Calculated properties

Task: estimate the PET-MAD-S 1.6+D3(BJ) (machine-learned potential) result for HgLiP (F-43m).
Answer: Hill-averaged shear modulus GH 33.58 GPa, Young's modulus (Voigt–Reuss–Hill average) 84.82 GPa, c11 92.14 GPa, c12 43.31 GPa, c44 41.58 GPa and Voigt-Reuss-Hill Poisson ratio ν_VRH 0.263

Task: estimate the PBE result for HfO9Pb3Sn2 (Cmmm).
Answer: atomic volume 14.2 Å³/atom